Calculated properties

## RuOF4* → RuOF3* + F* on Ru(0001) precovered with 5.9 CH3/nm², simulation cell of 1.02 nm² in the surface plane
RPBE//rev-vdW-DF2 results
remark: the saddle has no imaginary mode on a rigid slab
activation barrier from the adsorbed reactant: 0.40 eV
energy of the transition state less that on the clean surface, both relative to the gas: 0.93 eV

## reaction Rh(acac)3* → Rh(acac)2* + acac* on Rh(111) precovered with 5.7 CO per nm², 1.57 nm² cell, acac: acetylacetonate
RPBE//rev-vdW-DF2 results
remark: the saddle has no imaginary mode on a rigid slab; DFT didn't follow the whole path; the reactant is unbound in this method, so this means little
activation barrier from the adsorbed reactant: 1.21 eV

## Mo(acac)3* → Mo(acac)2* + acac* on B-precovered Mo(110) (24.0 B/nm²), 1.75 nm² cell, acac: acetylacetonate
r2SCAN+rVV10//rev-vdW-DF2 results
remark: the same calculation in rev-vdW-DF2 missed its lab check on clean surfaces' barriers; the search may have missed a lower arrangement of the layer; DFT didn't follow the whole path
activation barrier from the adsorbed reactant: 0.31 eV
energy of the transition state relative to the gas-phase reactant: -1.60 eV

## formation of 2 O* from surface-bound O2 on the (111) facet of Ir with CO already adsorbed at an areal density of 7.8 nm⁻², simulation cell of 1.03 nm² in the surface plane
optB88-vdW//rev-vdW-DF2 results
remark: the same calculation in rev-vdW-DF2 missed its lab check on clean surfaces' barriers
activation barrier from the adsorbed reactant: 0.13 eV
reverse activation barrier from the separately adsorbed products: 2.26 eV
energy of the transition state less that on the clean surface, both relative to the gas: 0.31 eV

## Si2Cl6* → SiCl2SiCl3* + Cl* on Si-terminated CoSi2(111) with 2.7 EtCp nm⁻² preadsorbed, simulation cell of 1.49 nm² in the surface plane
r2SCAN+rVV10//rev-vdW-DF2 results
remark: the same calculation in rev-vdW-DF2 missed its lab check on clean surfaces' barriers; the barrier may be too high, as the path starts above the reactants' lowest state; the layer rearranges into a higher form than its reference, and a lower one may exist; the barrier may be too low, as DFT didn't follow the whole path
activation barrier from the adsorbed reactant: 2.10 eV
energy of the transition state relative to the gas-phase reactant: 1.65 eV

## the reaction CH2OH* → HCHO* + H* on Si/Ti-terminated Ti5Si3(0001)
RPBE//rev-vdW-DF2 results
remark: the program warned about an electronic state
activation barrier from the adsorbed reactant: 0.61 eV

## the reaction CH2NH2* → CH2* + NH2* on Al-terminated NiAl(100)
rev-vdW-DF2 results
remark: this method missed its lab check
activation barrier from the adsorbed reactant: 1.30 eV

## CH2CCHCO(a) → CHCCHCO(a) + H(a) on RuAl(110)-Al/Ru
rev-vdW-DF2 results
remark: this method missed its lab check
activation barrier from the adsorbed reactant: 0.08 eV

## reaction Mo((CH3)3CN)2(N(CH3)2)2* → Mo(CH3C(CH2)(CH3)N)((CH3)3CN)(N(CH3)2)2* + H* on Si-terminated tetragonal MoSi2(112) precovered with 4.8 H per nm², simulation cell of 1.65 nm² in the surface plane
optB88-vdW//rev-vdW-DF2 results
remark: the same calculation in rev-vdW-DF2 missed its lab check on clean surfaces' barriers
activation barrier from the adsorbed reactant: 1.93 eV
energy of the transition state relative to the gas-phase reactant: -1.05 eV

## the reaction SiHF* → SiF* + H* on Pt(111)
optB88-vdW//rev-vdW-DF2 results
remark: the same calculation in rev-vdW-DF2 missed its lab check; the saddle is mainly another motion than the bond's breaking
activation barrier from the adsorbed reactant: 0.10 eV

## HfHF(a) → HfF(a) + H(a) on HfN(100)-Hf/N
rev-vdW-DF2 results
remark: this method missed its lab check
activation barrier from the adsorbed reactant: 1.37 eV

## the reaction SiH3SiHSiH3* → SiH3SiH* + SiH3* on Si-terminated HfSi(210) (axes b < c < a)
r2SCAN+rVV10//rev-vdW-DF2 results
remark: the same calculation in rev-vdW-DF2 missed its lab check
activation barrier from the adsorbed reactant: 0.55 eV